ZrAuTl (P4/nmm, #129) by the relaxation of a second structure type (r2SCAN) => E_g(ZrBeSi-type) − E_g(original phase) at the DFT level 0.00 eV, change in volume ΔV/V_0 upon adopting the ZrBeSi prototype structure -4.4 %
NaCaSb (Pnma) by the relaxation of a second structure type (r2SCAN) => E_g(ZrBeSi-type) − E_g(original phase) at the DFT level -1.25 eV, change in volume ΔV/V_0 upon adopting the ZrBeSi prototype structure -10.3 %
half-Heusler ZrNiGe (F-43m, #216) by the relaxation of a second structure type (r2SCAN) => E_g(ZrBeSi-type) − E_g(original phase) at the DFT level -0.82 eV, change in volume ΔV/V_0 upon adopting the ZrBeSi prototype structure -4.7 %
half-Heusler ScPdBi (F-43m, #216) by the relaxation of a second structure type (r2SCAN) => E_g(ZrBeSi-type) − E_g(original phase) at the DFT level -0.25 eV, change in volume ΔV/V_0 upon adopting the ZrBeSi prototype structure -7.5 %
ZrAuGa (F-43m, #216) by the relaxation of a second structure type (r2SCAN) => E_g(ZrBeSi-type) − E_g(original phase) at the DFT level -0.79 eV, change in volume ΔV/V_0 upon adopting the ZrBeSi prototype structure -11.0 %
ScCuSn (F-43m, #216) by the relaxation of a second structure type (r2SCAN) => E_g(ZrBeSi-type) − E_g(original phase) at the DFT level 0.00 eV, change in volume ΔV/V_0 upon adopting the ZrBeSi prototype structure -4.8 %